ZrPdPtSi2 (I-4m2) by LDA (remark: doubtful: it includes the strain energy of another functional's geometry) -> enthalpy of mixing ΔH_mix from the I4/mmm end members ZrPt2Si2 and ZrPd2Si2 -14.82 meV atom⁻¹
Zr2Pd3PtSi4 (C222) by MACE-MPA-0 (machine-learned potential) (remark: doubtful) -> enthalpy of mixing ΔH_mix from the I4/mmm end members ZrPt2Si2 and ZrPd2Si2 -13.16 meV atom⁻¹